Calculated properties

When AgPS3 [Immm, no. 71] is calculated with vdW-DF3-opt2, the energy of formation is -0.07 eV/atom. When SrCa2LaNi [P4/mmm, no. 123] (-2.25% (100) biaxial strain, out-of-plane dimension fixed) is calculated with HSE06, the lowest optical phonon at the zone centre (negative if imaginary) is 53.80 cm⁻¹. We ran LDA on Ca2In2S5 [P-3m1, no. 164] (+1.6% (0001) biaxial strain, out-of-plane dimension fixed) and found that its energy relative to the unstrained cell is 4.496 meV/atom and its mean in-plane stress, positive in tension is 1.815 GPa. We ran PBEsol on Ba3P6N8O6 [P-3, no. 147] and found that its energy of formation is -1.71 eV/atom. When BaCu2InS4 [I222, no. 23] is calculated with HSE06, the volume is 22.4 Å³/atom. When BaZrS3 [Cmmm, no. 65] is calculated with PBEsol (remark: without LO-TO splitting), the top optical phonon is 387 cm-1. When In2CdF4 [I4/mmm, no. 139] is calculated with r2SCAN+rVV10, the theoretical band gap is 0.90 eV. We ran DD-r2SCANH on Na2PdH6 [Fm-3m, no. 225] (uniaxially strained by +3% along [001]) and found that its theoretical band gap is 5.04 eV.